DFT results

orthorhombic Al$_{4}$As$_{3}$Sb in No. 24, neutral antimony vacancy (VSb), 32-atom supercell | r2SCAN | average nearest-neighbor outward relaxation at the defect site: -0.318 Å | greatest distance moved by any host atom: 0.445 Å
tetragonal ZrZnGa$_{2}$ in No. 123, neutral zirconium vacancy (VZr), 32-atom supercell | r2SCAN | average nearest-neighbor outward relaxation at the defect site: -0.113 Å | greatest distance moved by any host atom: 0.142 Å
RbGaP in C2/m, neutral Rb vacancy, 36-atom cell | r2SCAN | average nearest-neighbor outward relaxation at the defect site: -0.076 Å | greatest distance moved by any host atom: 0.529 Å
orthorhombic InAl$_{5}$P$_{6}$ in No. 21, neutral aluminum vacancy (VAl) (site 3 of 3), 24-atom supercell | r2SCAN | average nearest-neighbor outward relaxation at the defect site: 0.006 Å | greatest distance moved by any host atom: 0.069 Å